Simulation summary

[r2SCAN meta-GGA] melt-quenched amorphous InGaZnO4 (quench rate 3 K/ps), Zn atom (bonded to 4 O; 3.44 Å from the defect) at an O vacancy with one H 2.2 Å away (charge -1; as H on metal; the missing O was bonded to 2 Ga and 1 Zn; the metals nearest to the vacant site are Ga at 1.6 Å, Ga at 1.6 Å, Zn at 2.1 Å, Ga at 3.2 Å and Zn at 3.4 Å) (remark: not checked against measurements; a learned potential made the glass; metals trap two of the electrons, and in HSE06 such forms are almost never as stable as charge +1; without the cell's charged background, about 0.2 eV higher per unit of positive charge; with the core hole its sign may differ): Zn 1s XPS binding energy shift (initial-state approximation) referenced to the mean of all Zn sites in the defect-free film = 0.11 eV, change in the atom's initial-state Zn 1s binding energy on introducing the defect = -0.02 eV
[r2SCAN meta-GGA] a-In–Ga–Zn–O with cation ratio In:Ga:Zn = 3:1:1, Zn atom (bonded to 4 O; 3.29 Å from the defect) at an O vacancy (charge +2; the missing O was bonded to 4 In; nearest metals In at 2.2 Å, In at 2.4 Å, In at 2.5 Å, In at 2.8 Å and Zn at 3.3 Å) (remark: not checked against measurements; a learned potential made the glass; includes a lasting rearrangement of the glass; without the cell's charged background, about 0.2 eV higher per unit of positive charge; with the core hole its sign may differ): Zn 1s XPS binding energy shift (initial-state approximation) referenced to the mean of all Zn sites in the defect-free film = -0.51 eV, change in the atom's initial-state Zn 1s binding energy on introducing the defect = -0.06 eV
[r2SCAN meta-GGA] a-In–Ga–Zn–O with cation ratio In:Ga:Zn = 1:1:4, Zn atom (bonded to 4 O; 3.68 Å from the defect) at an O vacancy holding two H (charge +2; as one H on metal and a hydroxyl; the missing O was bonded to 2 In and 2 Zn; nearest metals In at 1.9 Å, Zn at 2.1 Å, Zn at 2.2 Å, Ga at 3.1 Å and In at 3.2 Å) (remark: not checked against measurements; a learned potential made the glass; without the cell's charged background, about 0.2 eV higher per unit of positive charge; with the core hole its sign may differ): Zn 1s XPS binding energy shift (initial-state approximation) referenced to the mean of all Zn sites in the defect-free film = 0.05 eV, change in the atom's initial-state Zn 1s binding energy on introducing the defect = 0.00 eV
[r2SCAN meta-GGA] amorphous indium zinc oxide with an atomic In:Zn ratio of 1:5, Zn atom (bonded to 4 O; 2.75 Å from the defect) at an O vacancy (charge +2; the missing O was bonded to 1 In and 3 Zn; nearest metals Zn at 2.4 Å, Zn at 2.5 Å, Zn at 2.7 Å, Zn at 3.1 Å and In at 3.1 Å) (remark: not checked against measurements; a learned potential made the glass; includes a lasting rearrangement of the glass; without the cell's charged background, about 0.2 eV higher per unit of positive charge; with the core hole its sign may differ): Zn 1s XPS binding energy shift (initial-state approximation) referenced to the mean of all Zn sites in the defect-free film = 0.53 eV, change in the atom's initial-state Zn 1s binding energy on introducing the defect = 0.44 eV
[r2SCAN meta-GGA] amorphous indium zinc oxide with an atomic In:Zn ratio of 1:2, Zn atom (bonded to 4 O; 3.94 Å from the defect) at an O vacancy holding one H (charge +1; as H on metal; the missing O was bonded to 2 In and 2 Zn; nearest metals Zn at 1.9 Å, In at 2.0 Å, Zn at 2.3 Å, In at 2.4 Å and Zn at 3.3 Å) (remark: not checked against measurements; a learned potential made the glass; without the cell's charged background, about 0.2 eV higher per unit of positive charge; with the core hole its sign may differ): Zn 1s XPS binding energy shift (initial-state approximation) referenced to the mean of all Zn sites in the defect-free film = -0.39 eV, change in the atom's initial-state Zn 1s binding energy on introducing the defect = -0.09 eV
[r2SCAN meta-GGA] amorphous indium zinc oxide with an atomic In:Zn ratio of 1:3, Zn atom (with a share of the trapped electrons; neighbours O at 1.90, 2.01 and 2.10 Å; nearest metal Zn at 2.49 Å; 4.36 Å from the defect) at interstitial H (charge -1; as a hydroxyl; nearest metals Zn at 2.2 Å, Zn at 2.4 Å, Zn at 2.5 Å, Zn at 2.5 Å and Zn at 2.6 Å) (remark: not checked against measurements; a learned potential made the glass; it may ionize in a larger cell; metals trap two of the electrons, and in HSE06 such forms are almost never as stable as charge +1; without the cell's charged background, about 0.2 eV higher per unit of positive charge; with the core hole its sign may differ): Zn 1s XPS binding energy shift (initial-state approximation) referenced to the mean of all Zn sites in the defect-free film = 0.67 eV, change in the atom's initial-state Zn 1s binding energy on introducing the defect = 0.95 eV
[r2SCAN meta-GGA] a-In–Ga–Zn–O with cation ratio In:Ga:Zn = 2:1:2, Zn atom (with a share of the trapped electrons; neighbours O at 1.95 and 2.05 Å; H at 1.69 Å; nearest metal In at 2.54 Å; 1.69 Å from the defect) at an O vacancy with one H 2.2 Å away (charge -1; as H on metal; the missing O was bonded to 2 In and 1 Zn; the metals nearest to the vacant site are Zn at 1.7 Å, In at 2.0 Å, In at 2.4 Å, Zn at 2.9 Å and Ga at 3.5 Å) (remark: not checked against measurements; a learned potential made the glass; metals trap two of the electrons, and in HSE06 such forms are almost never as stable as charge +1; without the cell's charged background, about 0.2 eV higher per unit of positive charge; with the core hole its sign may differ): Zn 1s XPS binding energy shift (initial-state approximation) referenced to the mean of all Zn sites in the defect-free film = 1.25 eV, change in the atom's initial-state Zn 1s binding energy on introducing the defect = 1.42 eV
[r2SCAN meta-GGA] a-In–Ga–Zn–O with cation ratio In:Ga:Zn = 10:1:1, Zn atom (neighbours O at 1.89, 1.98, 1.99 and 1.99 Å; nearest metal In at 3.03 Å), quenched, defect-free, sample ID 7 (remark: not checked against measurements; a learned potential made the glass): Zn 1s XPS binding energy shift (initial-state approximation) referenced to the mean of all Zn sites in the defect-free film = 0.34 eV
[r2SCAN meta-GGA] a-In–Ga–Zn–O with cation ratio In:Ga:Zn = 1:3:2, Zn atom (bonded to 4 O; 3.60 Å from the defect) at an O vacancy (charge 0; the missing O was bonded to 2 Ga and 2 Zn; nearest metals Zn at 1.5 Å, Ga at 1.5 Å, Zn at 2.3 Å, Ga at 2.3 Å and Ga at 3.5 Å) (remark: not checked against measurements; a learned potential made the glass; with the core hole its sign may differ): Zn 1s XPS binding energy shift (initial-state approximation) referenced to the mean of all Zn sites in the defect-free film = 0.16 eV, change in the atom's initial-state Zn 1s binding energy on introducing the defect = -0.03 eV
[r2SCAN meta-GGA] amorphous In-Ga-Zn oxide (In:Ga:Zn = 4:2:3), Zn atom (bonded to 3 O; to 4 O without the defect; 1.73 Å from the defect) at an O vacancy with one H 2.2 Å away (charge -1; as H on metal; the missing O was bonded to 2 In and 2 Ga; the metals nearest to the vacant site are In at 1.5 Å, Zn at 1.7 Å, In at 2.3 Å, Ga at 2.8 Å and Ga at 3.7 Å) (remark: not checked against measurements; a learned potential made the glass; metals trap two of the electrons, and in HSE06 such forms are almost never as stable as charge +1; without the cell's charged background, about 0.2 eV higher per unit of positive charge; with the core hole its sign may differ): Zn 1s XPS binding energy shift (initial-state approximation) referenced to the mean of all Zn sites in the defect-free film = 0.86 eV, change in the atom's initial-state Zn 1s binding energy on introducing the defect = 1.04 eV
[r2SCAN meta-GGA] amorphous gallium zinc oxide with an atomic Ga:Zn ratio of 5:1, Zn atom (bonded to 4 O and 1 H; to 4 O without the defect; 1.74 Å from the defect) at interstitial H (charge -1; as H on metal; nearest metals Ga at 1.7 Å, Zn at 1.7 Å, Ga at 3.0 Å, Ga at 3.1 Å and Ga at 3.2 Å) (remark: not checked against measurements; a learned potential made the glass; usually not the lowest form at this charge; includes a lasting rearrangement of the glass; without the cell's charged background, about 0.2 eV higher per unit of positive charge; with the core hole its sign may differ): Zn 1s XPS binding energy shift (initial-state approximation) referenced to the mean of all Zn sites in the defect-free film = 0.02 eV, change in the atom's initial-state Zn 1s binding energy on introducing the defect = -0.36 eV
[r2SCAN meta-GGA] amorphous In-Ga-Zn oxide (In:Ga:Zn = 5:1:6), Zn atom (bonded to 4 O; 3.02 Å from the defect) at an O vacancy holding one H (charge -1; as H on metal; the missing O was bonded to 4 In; nearest metals In at 1.5 Å, In at 2.1 Å, In at 2.2 Å, In at 2.5 Å and Zn at 3.7 Å) (remark: not checked against measurements; a learned potential made the glass; it may ionize in a larger cell; metals trap two of the electrons, and in HSE06 such forms are almost never as stable as charge +1; without the cell's charged background, about 0.2 eV higher per unit of positive charge; with the core hole its sign may differ): Zn 1s XPS binding energy shift (initial-state approximation) referenced to the mean of all Zn sites in the defect-free film = -0.03 eV, change in the atom's initial-state Zn 1s binding energy on introducing the defect = -0.17 eV